crystal; symmetry; system; method; remark; result
monoclinic SnHf3S8; P2/m; -; r2SCANh; -; "computed largest eigenvalue gap in the neighborhood of the Fermi level 1.216 eV; computed gap between the highest occupied and lowest unoccupied levels 1.216 eV"
Y3PSb2; I4/mmm; (100) surface, 6.3 Å film; DFT (LDA); doubtful: it includes the strain energy of another functional's geometry; surface formation energy 1.4 J/m²
tetragonal AlGa4Pd; I4/mcm; -; DFT-r2SCAN; -; "unit-cell edge length a 6.391 Å; c lattice constant 9.909 Å"
rhombohedral PdCo4(11-20); R-3m; film thickness 7.6 Å; DFT-r2SCAN; -; "average nearest-neighbour interatomic distance 2.379 Å; height difference between the highest and lowest nuclei in the film 6.984 Å; min. internuclear distance 2.294 Å"